First-principles data

formula	space group	functional	result
KCuC2O6	R-3	DFT-r2SCAN	mean Bader charge (K) 0.89 e; mean Bader charge (Cu) 1.53 e; mean Bader charge (C) 2.37 e; mean Bader charge (O) -1.20 e
Au3Sc	Pmmn	DFT-r2SCAN	states at the Fermi level 0.38 per eV per atom